First-principles data

Compound  Symmetry  Case  Theory  Result
Ge1 Hf2 Si1 Ti1  Cm  -  rev-vdW-DF2  density of states within about 0.4 eV of the Fermi level 0.673 states/eV per atom
I1 Li2 Ni1 O6  R3  Co dopant on a Ni site, 1 out of 4  r²SCAN  density of states within about 0.4 eV of the Fermi level 0.300 states/eV per atom; spin polarisation near the Fermi level -35.38 %; net spin moment of the cell 12.99 μB; largest spin moment on one atom 3.129 μB